Simulation summary

According to r²SCAN+rVV10, one He atom in Y2O3 (amorphous) (static, min.-energy site, 1 cell, d(center–nearest atom) = 2.25 Å in pristine glass, min. contact d(He···Y) = 2.32 Å) (remark: a learned potential made the glass) has a harmonic vibrational frequency of the guest's highest mode with the glass atoms frozen of 500 1/cm, a 2nd highest harmonic eigenfrequency of the guest with the glass immobilised of 280 1/cm and a rigid-host harmonic frequency ω of guest mode 3 (in descending order of frequency) of 200 1/cm.

According to r²SCAN+rVV10, the reaction H(g) + H* → H2(g) (abstraction by a radical) at a surface Si atom on H-terminated 3C-SiC(001)-(2×1) (slab model with a 1.52 nm² lateral cell) (remark: this method missed its lab check on barriers; no saddle was found) has an Ea (relative to the path's starting point) of 0.00 eV.

At the r²SCAN+rVV10 level, the etch step (*N)(*O)2Si(OH) + H2O(g) → (*N)(*O)Si(OH)2 + *OH (H2O breaking the Si-O back bond, with a neighbouring group of the surface as the proton's relay) on a-Si2N2O (1.7 NH2 nm⁻², 3.4 OH nm⁻², 3.4 NH nm⁻²) (surface Si with pre-reaction bonds to O of 1.62, 1.63 and 1.63 Å and to N of 1.71 Å, of which the 1.63 Å one breaks, lateral cell area 1.18 nm²) (remark: this method missed its lab check on barriers; a lower path may exist; its edge-sharing tetrahedra may be unusually reactive; one patch of a glass that a learned potential made; one site of one small amorphous model; the surface is metastable, as it has a lower form) shows a forward barrier from the adsorbed state of 2.66 eV, an ETS (relative to separated reactants) of 1.69 eV and a reverse activation barrier of 1.67 eV.

According to ωB97X-D3(BJ), the gas-phase abstraction Pt(CH3)2(cod) + O → Pt(cyclo[CH2CH2CHCHCH2CHCHCH])(CH3)2 + OH (cod: 1,5-cyclooctadiene) has a length of the reacting C–H bond in the first reactant of 1.11 Å, a Mayer bond index for the C-H bond that reacts in the first reactant of 0.94, a first reactant's Hirshfeld charge on platinum of 0.36 e and a Hirshfeld charge of the reaction-site C atom in the first reactant of -0.07 e.

According to optB88-vdW//rev-vdW-DF2, SiH3SiHSiH3 on the Si-terminated (112) surface of tetragonal MoSi2 bearing 4.0 N(CH3)2 species per nm² (slab area 1.24 × 10⁻¹⁴ cm² per cell) (remark: the same calculation in rev-vdW-DF2 missed its lab check on clean surfaces) has an E_form using SiH4 gas and H2 gas as references of -0.11 eV and a change in adsorption energy relative to the clean surface (positive = weaker binding) of 1.01 eV.

According to LAK on r²SCAN geometries, an In atom (bonded to 5 O; 2.51 Å from the defect) at interstitial H (charge -1; as a hydroxyl; nearest metals Zn at 2.4 Å, Zn at 2.4 Å, Zn at 2.4 Å, Zn at 2.4 Å and In at 2.5 Å) in amorphous In-Zn mixed oxide with a molar In-to-Zn ratio of 1:2 (remark: such values missed their lab check, which had only other elements; a learned potential made the glass; it may ionize in a larger cell; metals trap two of the electrons, and in HSE06 such forms are almost never as stable as charge +1) has a ¹¹⁵In nuclear quadrupole coupling constant (C_Q) of 307 MHz.

At the PBEsol level, interstitial Al in AuAl (P21/m) (cell with β = 92°) (remark: the same calculation in r2SCAN missed its lab check on diffusion in compounds; a lower path may exist; the path runs obliquely to this direction) shows an energy barrier for defect migration across (001) of 0.83 eV and a QD across (001), sum of formation and migration energies, stoichiometric crystal, 300 °C of 2.80 eV.

At the LAK on r²SCAN geometries level, an O atom (bonded to 3 In and 1 Zn at 2.10 to 2.20 Å) in amorphous In-Zn mixed oxide with a molar In-to-Zn ratio of 2:1 (non-defective cell, melt-quench realization 3) (remark: such values missed their lab check; a learned potential made the glass) shows a ¹⁷O quadrupole coupling constant (C_Q) of -2.49 MHz.

At the RPBE ΔSCF on r²SCAN+rVV10 geometries level, a surface W atom (bonded to 2 O and 10 W, and to In of the adsorbate; 1.2 Å below the adsorbate-free surface's top heavy atom) beside the adsorbed product of the step InMe3 → InMe2* + Me* on W(110)-(2×1) with 0.5 ML of O in threefold hollow sites (at a coverage of 0.88/nm²) (remark: its lab check passed, but had no case like this; the product may have lower forms) shows a W 4f7/2 core-level binding energy (CLBE, Fermi-level reference, aligned to one measured peak) of 31.68 eV and a W 4f7/2 chemical shift referenced to the substrate's own W 4f7/2 line of 0.29 eV.

At the r²SCAN ΔSCF level, a complex of a Ga-on-Hf substitution and a Sr-on-Hf substitution in HfZrO4 (Pc, #7) (polar orthorhombic phase, Hf and Zr in alternate (001) planes, charge -3, atom: Sr with 8 O at 2.34 to 3.10 Å, part of the defect) (remark: such values missed their lab check, which had only other elements) shows a Sr 3d core-level binding energy shift relative to substitutional Sr on the Hf site in charge state -2 of 0.16 eV, an initial-state contribution to the Sr 3d core-level shift relative to substitutional Sr on the Hf site in charge state -2 of 0.16 eV and a core-hole screening contribution to the Sr 3d binding-energy shift with respect to substitutional Sr_Hf with charge -2 of 0.00 eV.

According to LDA + Kubo-Greenwood on PBEsol geometries, random substitution of aluminum by osmium in OsAl (Pm-3m, #221) (6.1 per 100 lattice sites, i.e. 12% of the Al sublattice, ferromagnetic initialization, static lattice, directionally averaged) (remark: spin-orbit coupling, which is left out, would probably raise it; relaxed without spin) has a spin-up residual resistivity (spin parallel to the initial moments) of 100 μΩ·cm and a spin-down residual resistivity (spin antiparallel to the initial moments) of 99 μΩ·cm.

At the optB86b-vdW on r²SCAN geometries level, K migration by the vacancy mechanism in NiAl (Pm-3m) (on Ni's site, paired with a vacancy of Ni) (remark: not checked against measurements; may not be converged with the cell's size) shows an impurity–vacancy binding energy (positive if attractive) of 0.25 eV.

According to PW6B95-D3(BJ)//ωB97X-D3(BJ), the In(CH3)2(NH2)···NH3 precursor complex on the gas-phase protolysis pathway to In(CH3)(NH2)2 + CH4 (S = 0) (remark: not checked against measurements) has an enthalpy change from the free reactants at 298 K of -55.8 kJ/mol.

At the HSE06 level, a complex of a B-on-Al substitution and a N vacancy in wurtzite AlN (P63mc, #186) (charge +2, spin 1/2, about Cs symmetry, nucleus: N with 4 Al at 1.83 to 1.93 Å, 3.12 Å from the atom with the most spin, mean of 2 alike) shows a ¹⁴N A-tensor eigenvalue of smallest magnitude of 3.59 MHz, an intermediate-magnitude principal value of the ¹⁴N hyperfine tensor of 3.63 MHz, a ¹⁴N HFC tensor principal value of greatest magnitude of 7.70 MHz and a core-polarization contribution to the ¹⁴N isotropic hyperfine coupling constant of -1.19 MHz.

At the HSE06 on r²SCAN geometries level, 4H-SiC (space group P6₃mc) in which Se replaces 2.78% of the Si atoms (1.3×10²¹ cm⁻³) (ordered neutral k-site dopants, 4 C neighbors, undoped-host lattice (r2SCAN), site sym. 3m, w/o SOC) (remark: not checked against measurements; another form is close in energy, and other methods may prefer it; other states lie between the host-like edges) shows a calculated ΔEg on doping (host-like band edges) of -0.053 eV and a calculated eigenvalue gap between occupied and empty bands of the doped system on the k-mesh used of 0.596 eV.

According to PBEsol on HSE06 geometries, Al on La's site next to interstitial H in hexagonal La2O3 (P-3m1) (charge 0, spin 1/2, about C1 symmetry, nucleus: H with 1 O at 0.98 Å and 3 La at 2.69 to 2.92 Å, part of the defect, 2.69 Å from the atom with the most spin) (remark: this charge is never the stable one; the cell is far too small for this state) has an isotropic ¹H HFCC a_iso of 0.20 MHz, a ¹H anisotropic hyperfine constant b (A∥ = a + 2b) of 0.73 MHz and a local spin population from Voronoi analysis of 0.003 electrons.

According to HSE06, a complex of a B-on-Si substitution and a Ti-on-Si substitution in beta-Si3N4 (0 charge state, S = 1/2, symmetry close to Cs) has an integrated spin density summed over all B sites of -0.01 electrons, an integrated spin density summed over all N sites of 1.02 electrons, an integrated spin density summed over all Si sites of 0.01 electrons and an integrated spin density summed over all Ti sites of -0.01 electrons.

At the rev-vdW-DF2 level, Al(CH3CH(CH2)CH3)2I adsorbed on Al/Cu-terminated η2-CuAl(001) (axes b < c < a) (remark: this method missed its lab check on binding energies) shows a harmonic-oscillator adsorption free energy at 10 Pa, 200 °C of -0.48 eV, a harmonic-oscillator adsorption free energy at 10 Pa, 300 °C of -0.18 eV and a harmonic-oscillator adsorption free energy at 10 Pa, 400 °C of 0.12 eV.

According to binary-encounter-Bethe (BEB) theory on Hartree-Fock orbitals with an ωB97M-V threshold, gaseous Co(CF3)(CO)3 (name: tricarbonyl(trifluoromethyl)cobalt) (remark: not checked against measurements; its ionization threshold is unsure; a ground state's spin is unsure) has a maximum total electron-impact ionization cross section of 14.7 Å² and an incident electron energy at maximum ionization cross section of 115 eV.

At the r²SCAN on r²SCAN+rVV10 geometries level, a surface Si atom (bonded to 4 Ti and Si, and to Ru of the adsorbate; level with the adsorbate-free surface's top heavy atom) beside intact adsorbed RuCp2 on clean C54 TiSi2(001) surface (at a coverage of 0.64/nm²) (remark: the thin slab distorts; the surface is metastable, as it has a lower form; partly dissociated, with a bond stretched by over 18%; a bond of the surface opens) shows a Q_Bader of Si (ground state) of -0.03 e and a Bader charge on core-ionised Si, counting the hole's positive charge of -0.81 e.

According to RPBE//rev-vdW-DF2, Zr(cyclo[CCHCHCHCH])(N(CH3)2)3 adsorbed on Al-terminated D023-ZrAl3(110) (remark: the same calculation in rev-vdW-DF2 missed its lab check) has a formation energy relative to Zr(s), CH4(g), NH3(g) and H2(g) of 11.69 eV.

According to ωB97M-V//ωB97X-D3(BJ), gaseous Sc(iPr)Cl2 (name: dichloro(isopropyl)scandium) (remark: not checked against measurements) has an IE_v of 8.82 eV, an IE_ad (rearranged cation structure) of 8.01 eV, an electron affinity (vertical) of 0.68 eV, an adiabatic electron affinity including structural rearrangement of the anion of 1.20 eV and a vertical detachment energy (VDE) of the structurally rearranged anion of 1.59 eV.

At the r²SCAN+rVV10//rev-vdW-DF2 level, the reaction Rh(CH2CHCHCH2)(Cp)* → Rh(Cp)* + CH2CHCHCH2* on Rh(211) precovered with 7.9 NH per nm² (1.78 nm² cell) (remark: the same calculation in rev-vdW-DF2 missed its lab check on clean surfaces' barriers; the slab's lower magnetic state isn't used) shows a reaction barrier measured from the adsorbed reactant of 0.42 eV and an apparent activation energy relative to the gas-phase reactant of -0.76 eV.

At the ωB97M-V//r²SCAN+rVV10 level, the etch step (*O)2Si(OH)2 + HCl(g) + H2O(g) → (*O)2SiCl(OH) + H2O(g) + H2O(g) (HCl replacing OH, with H2O as the proton's relay) on α-quartz SiO2(0001) with 9.7 geminal silanols per nm² (1.44 nm² cell) (remark: not checked against measurements; a proton is already shared or passed in the adsorbed state) shows an initial-state coadsorption energy E_coads for both molecules (negative values indicate binding) of -0.69 eV.